formula  symmetry  method  width of hyperbolic range [eV]  mean interband ε2 from 800 to 2500 nm
Mg₅Ag₂Ga₅  C2/m  r²SCAN  0.00  47
TbPt2In  P63/mmc  r²SCAN  0.00  38